DFT results

Formula; Symmetry; Functional; Modulus of rigidity (G) [GPa]; E [GPa]
EuMoN2; P6_3/mmc, no. 194; DFT-PBE; 116; 294